DFT results

Task: estimate the PET-OMat-S (machine-learned potential) result for rhombohedral CdGaSbS (R3m, rhombohedral).
Answer: cell volume per atom 28.2 A^3/atom

Task: estimate the GW (G₀W₀@r2SCAN) result for Na2CaBr4 (I4/mmm).
Answer: calculated lowest direct bandgap 5.943 eV

Q: What does PBEsol give for orthorhombic SrPbHf2O6 (Imm2, orthorhombic)?
A: The cell volume per atom is 13.6 A^3/atom.

Q: What does HSE06 give for rhombohedral KBa2O6I (R-3, rhombohedral) (uniaxial [11-20] strain of +1.6%)?
A: The cell volume per atom is 16.4 A^3/atom.